compound & symmetry & case & theory & remark & phonon thermal conductivity at 200 K [W/(m·K)] & phonon thermal conductivity at 400 K [W/(m·K)] & phonon thermal conductivity at 600 K [W/(m·K)] \\
\hline
4H-SiC & - & Rh at the Si position (RhSi), 4H polytype, Si(h) site, q = +1, no phonon-carrier scattering, defect concentration 1×10²⁰ cm⁻³, directionally averaged & r2SCAN + T-matrix and Boltzmann transport & this method missed its lab check on dopants that give free carriers; the defect's scattering is probably a little low & 269 & 130 & 90.0 \\
monoclinic Ga$_{2}$O$_{3}$ & - & Au at the Ga position (AuGa), octahedral Ga site, +2 charge state, free-carrier scattering neglected, defect concentration 1×10²⁰ cm⁻³, directionally averaged & PBEsol (partly with r2SCAN force constants) + T-matrix and Boltzmann transport & the same calculation in r2SCAN missed its lab check on dopants that give free carriers; the defect's scattering is probably a little low & 21.8 & 10.8 & 7.25 \\
2H-AlN & - & H at the N position (HN), q = -2, H relaxed off-site to a vacancy–interstitial-like geometry, no electron–phonon scattering, defect density 1e20 cm⁻³, isotropic average & r2SCAN + T-matrix and Boltzmann transport & this method missed its lab check on dopants that give free carriers; the defect's scattering is probably a little low; its structure depends on the supercell's size & 225 & 116 & 82.2 \\
zinc-blende AlP & No. 216 & As at the Al position (AsAl), 1 × 10²⁰ neutral defects per cubic centimeter & r2SCAN + T-matrix and Boltzmann transport & this method missed its lab check & 49.2 & 30.6 & 22.6 \\
zinc-blende InP & No. 216 & H interstitial (H$_{\mathrm{i}}$), charge state -1, free-carrier scattering neglected, defect concentration 1 × 10²⁰ cm⁻³ & HSE06 (partly with r2SCAN force constants) + T-matrix and Boltzmann transport & the same calculation in r2SCAN missed its lab check on dopants that give free carriers; the defect's scattering is probably a little low; rough, as an atom is too loosely held to be harmonic; rough, as it relaxed to another structure than r2SCAN's; that move may be an artifact of one k-point & 25.9 & 17.3 & 12.8 \\
B3 AlSb & - & Ge at the Sb position (GeSb), charge state -1, free-carrier scattering neglected, defect concentration 1 × 10²⁰ cm⁻³ & r2SCAN + T-matrix and Boltzmann transport & this method missed its lab check on dopants that give free carriers; the defect's scattering is probably a little low & 60.6 & 31.4 & 20.6 \\
C & Fd-3m & interstitial Fe, neutral, 2 unpaired electrons, 1e20 defects/cm³ & PBEsol (partly with r2SCAN force constants) + T-matrix and Boltzmann transport & the same calculation in r2SCAN missed its lab check; leaves out scattering by the defect's spin or reorientation; from a small supercell, whose images affect the defect strongly & 735 & 343 & 302 \\
diamond cubic Si & - & substitutional S atom (SSi), charge state +1, 1 unpaired electron, free-carrier scattering neglected, defect concentration 1 × 10²⁰ cm⁻³ & HSE06 (partly with r2SCAN force constants) + T-matrix and Boltzmann transport & the same calculation in r2SCAN missed its lab check on dopants that give free carriers; leaves out scattering by the defect's spin or reorientation; from a small supercell, whose images affect the defect strongly & 89.1 & 52.6 & 38.5 \\